Q: What does GLLB-SC give for BiSr2Te2 [Pmn21]?
A: The computed difference between the direct and fundamental band gaps (GLLB-SC) is 0.00 eV.

Q: What does GLLB-SC give for Cs2BaOsO6 [Fm-3m]?
A: The computed difference between the direct and fundamental band gaps (GLLB-SC) is 0.01 eV.

Task: estimate the GLLB-SC result for TaZnO3F [Pc].
Answer: computed difference between the direct and fundamental band gaps (GLLB-SC) 0.29 eV

Q: What does GLLB-SC give for Ag2SiP2 [I-42d]?
A: The computed difference between the direct and fundamental band gaps (GLLB-SC) is 0.04 eV.